First-principles data

We ran B3LYP-D4/C-PCM on the aqueous cleavage of the Si-O bond of Si(OH)2-O in the ring Si(OH)2O(SiH2O) (a cluster model of strained SiO2) by HF2⁻ with NH4⁺ (1 M pre-complexed etchant, +3 explicit H2O, associative route) (remark: this method missed its lab check) and found that its free energy rise between the two structures that determine the ωB97M-V barrier (25 °C) is 21.3 kJ mol⁻¹. When intergranular silver diffusion along the Σ3(111)[1-10] symmetrical tilt boundary in fcc copper is calculated with PBEsol (remark: the same calculation in r2SCAN missed its lab check), the migration energy of the Ag–vacancy pair on Cu sites along [1-10] is 0.79 eV and the migration energy of the Ag–vacancy pair on Cu sites along [11-2] is 0.79 eV. We ran LDA on polar orthorhombic (Pca21) ZrO2 with Sr on 6.25% of the cation sites and Nb on 12.5% of the cation sites (stress-free, one quasi-random Zr26Nb4Sr2O64 cell) and found that its one third of the trace of the static dielectric tensor at fixed strain is 28.8, its static dielectric constant for E ∥ a (long axis), clamped cell is 23.2, its static dielectric constant along b at fixed strain is 32.3 and its static dielectric constant along the polar c axis at fixed strain is 30.8. When the band of the free N-H stretch of hydrogen-bonded NH2 bonded to Hf and Si (the lower in wavenumber of 2 such; one mode per cell) at the reacting site after the step N-HfCl(NH2)2* + NH3 → N-Hf(NH2)3* + HCl (earlier: HfCl4 binds at N-H and loses Cl as HCl, then NH3 replaces the grafted group's Cl with NH2, releasing HCl (twice)) on β-Si3N4(0001) with 6.0 NH2 and 6.0 NH per nm² (1.5 nm² cell) is calculated with PBEsol (remark: not checked against measurements; the product may have lower forms), the I_IR per cell (E ⊥ surface) is 3.3 km/mol. We ran DD-PBE0 on HSE06 geometries on the Mg-Sn pair (Mg_Ga–Sn_Ga) in beta-Ga2O3 (charge +1, spin 1/2, on the Ga site with 6 O at a mean 2.00 Å and the Ga site with 6 O at a mean 2.00 Å, about C1 symmetry, nucleus: O with 2 Ga at 1.92 to 2.09 Å and 1 Mg at 2.12 Å, with the most spin) and found that its isotropic part of the ¹⁷O hyperfine tensor is -53.9 MHz, its anisotropic part b of the ¹⁷O hyperfine interaction (A∥ = a_iso + 2b) is -131 MHz, its ¹⁷O quadrupolar coupling constant C_Q is -14.3 MHz and its local spin population from Voronoi analysis is 0.886 electrons. We ran r2SCAN+rVV10 on GaMe3 adsorbed on bare Si(111), with adatoms and rest atoms (2×2) (adsorbed as the whole molecule, 0.65 per square nanometre) (remark: this method missed its lab check; at best metastable, as a reacted form is lower in r2SCAN+rVV10) and found that its adsorption energy (negative if bound) is -1.03 eV. We ran HSE06 on r2SCAN geometries on a Zn atom (bonded to 4 O; 3.27 Å from the defect) at interstitial H (charge -1; as H on metal; nearest metals Zn at 1.7 Å, Zn at 1.8 Å, Zn at 2.8 Å, Zn at 3.3 Å and Zn at 3.4 Å) in a-GaZnO (Ga:Zn = 1:5) (remark: such values missed their lab check; a learned potential made the glass; usually not the lowest form at this charge) and found that its ⁶⁷Zn NQCC (C_Q) is 19.9 MHz. We ran r2SCAN on F-43m ZnSe containing 6.9×10²⁰ cm⁻³ of Cl_Se defects (3.12% of Se sites) (neutral dopants in a periodic supercell, undoped r2SCAN lattice parameters) (remark: the same calculation in HSE06 missed its lab check) and found that its spin-orbit correction to the optical effective mass m*_opt in a rigid-band model of the pristine host at equal electron density is 0.0 %. We ran optB88-vdW//rev-vdW-DF2 on the reaction Ni(iPr-amd)2* + H* → Ni(iPr-amd)* + HiPr-amd* on Ni/Si-terminated NiSi(111) (HiPr-amd: N,N'-diisopropylacetamidine, iPr-amd: N,N'-diisopropylacetamidinate) (remark: the same calculation in rev-vdW-DF2 missed its lab check; the surface itself rearranges) and found that its activation energy relative to the separately adsorbed reactants is 1.10 eV. When gaseous RhCl(PF3)4 is calculated with ωB97X-D3(BJ), the magnitude of the dipole moment is 3.34 D. We ran r2SCAN+rVV10//rev-vdW-DF2 on the reaction MoH* + H* → Mo* + H2* on Mo/Si-terminated tetragonal MoSi2(110) (remark: the same calculation in rev-vdW-DF2 missed its lab check) and found that its activation energy relative to the separately adsorbed reactants is 0.38 eV. When a C atom (in C9H24HfN3; bonded to 3 H and C; one of 3 alike) of the adsorbed product of the step O-H* + Hf(NEtMe)4 → O-Hf(NEtMe)3* + HNEtMe on hydroxylated wurtzite ZnO(10-10) (OH_t 3.0 nm⁻², OH_br 3.0 nm⁻², H2O 3.0 nm⁻²) (areal coverage of 0.75 per square nanometer) is calculated with HSE06 ΔSCF on r2SCAN+rVV10 geometries (remark: not checked against measurements; the product may have lower forms), the C 1s BE shift referenced to C attached to 3 H and one C in TEMAHf vapor is -0.95 eV. When vacancy-compensated Tm-doped ZrO2 in the antipolar Pbca structure, 6.25% Tm on cation sites, 1.56% V_O on O sites (no applied stress, one SQS realization with cell contents Zr30Tm2O63) is calculated with r2SCAN (remark: not checked against measurements), the ΔE relative to the polar Pca2_1 phase is -5.9 meV per formula unit. When Co(iPr-amd)2 adsorbed on Co/Si-terminated CoSi(100) precovered with 10.2 H per nm² (1.56 nm² cell, iPr-amd: N,N'-diisopropylacetamidinate) is calculated with r2SCAN+rVV10//rev-vdW-DF2 (remark: the same calculation in rev-vdW-DF2 missed its lab check on clean surfaces; the energy of spin polarization is rev-vdW-DF2's; close to its periodic image, so may depend on the cell's size; the slab's lower magnetic state isn't used; may be bound too weakly, as this method favours another spin), the adsorption energy E_ads (negative = bound) is -1.81 eV and the shift in adsorption energy vs. the clean surface (positive if weaker) is 2.17 eV. We ran HISS on the Sc-H pair (Sc_Al–H_i) in AlN (M_tot = 0 μ_B at q = +1, M_tot = 1 μ_B at q = 0, metastable state at q = 0) (remark: one charge is never the lowest (negative U); such values missed their lab check) and found that its full width at half maximum of the emission band at 0 K for hole capture at charge 0 is 0.66 eV. We ran r2SCAN+rVV10 on one H2 molecule on free-standing graphene with a four-atom hole (one C and its three neighbours) (in its physisorption well) and found that its largest shift in position of a sheet atom is 0.00 angstrom and its total magnetization is 1 μB.